[HSE06 on r2SCAN geometries] amorphous InGaZnO4 (cooled at 270 K/ps), Zn atom (bonded to 4 O; 2.81 Å from the defect) at an O vacancy (charge +2; the missing O was bonded to 2 In and 1 Ga; nearest metals In at 2.6 Å, In at 2.6 Å, Zn at 2.8 Å, In at 2.9 Å and Ga at 3.1 Å) (remark: such values missed their lab check; a learned potential made the glass): C_Q (e²qQ/h) of ⁶⁷Zn = 23.4 MHz